{"formula": "reaction Co(EtCp)2* → Co(EtCp)* + (EtCp)* on Si-terminated CoSi2(111) precovered with 8.1 H per nm²", "case": "cell cross-section 1.49 nm^2", "xc": "RPBE//rev-vdW-DF2", "remark": "the layer has a lower arrangement that the search missed; the saddle is mainly another motion than the bond's breaking; it binds differently on the clean surface; the clean surface's value is doubtful", "transition-state destabilisation relative to the clean surface, both energies referenced to the gas (positive = less stable) [eV]": -0.02}
{"formula": "loss of one H atom from adsorbed H2O2 to the Mo(110) surface, leaving OOH* and H*, at a CH2CHCHCH2 precoverage of 1.8 per nm²", "case": "cell cross-section 1.12 nm^2", "xc": "optB88-vdW//rev-vdW-DF2", "remark": "the same calculation in rev-vdW-DF2 missed its lab check on clean surfaces' barriers; the layer has a lower arrangement that the search missed; only an estimate, as no saddle converged; a reactant or product has no intact minimum; the clean surface's value is doubtful", "transition-state destabilisation relative to the clean surface, both energies referenced to the gas (positive = less stable) [eV]": 0.31}
{"formula": "reaction AlI3* → AlI2* + I* on Al-terminated γ-TiAl(110) precovered with 8.8 CH3 per nm²", "case": "cell cross-section 1.37 nm^2", "xc": "r2SCAN+rVV10//rev-vdW-DF2", "remark": "the same calculation in rev-vdW-DF2 missed its lab check on clean surfaces' barriers; the layer has a lower arrangement that the search missed; the barrier may be too high, as the path starts above the reactants' lowest state; the saddle has no imaginary mode on a rigid slab; the surface itself rearranges; the search may have missed a lower arrangement of the layer; may include a further rebuilding of the surface; the layer is metastable; the slab's lower magnetic state isn't used; the clean surface's value is doubtful", "transition-state destabilisation relative to the clean surface, both energies referenced to the gas (positive = less stable) [eV]": 1.87}
{"formula": "reaction TiCpCl3* + H* → TiCl3* + CpH* on Si-terminated C54-TiSi2(111) precovered with 13.9 H per nm²", "case": "cell cross-section 1.36 nm^2", "xc": "rev-vdW-DF2", "remark": "this method missed its lab check on clean surfaces' barriers; the barrier may be too high, as the path starts above the reactants' lowest state; the surface itself rearranges; the layer rearranges into a higher form than its reference, and a lower one may exist; may include a further rebuilding of the surface; the clean surface's value is doubtful; only an estimate, as no saddle converged; further bonds break past the saddle", "transition-state destabilisation relative to the clean surface, both energies referenced to the gas (positive = less stable) [eV]": 1.97}